Simulation summary

Crystal; Space group; Case; Functional; Remark; Result
WMoSTeSe₂; #6; -; PET-OMAD-S+D3(BJ) (machine-learned potential); -; volume 19 Å³/atom
CSi₅N₈; #82; neutral silicon-on-carbon antisite, 56-atom cell, from the pure elements; AM05; doubtful: it includes the strain energy of another functional's geometry; E_form -5.3 eV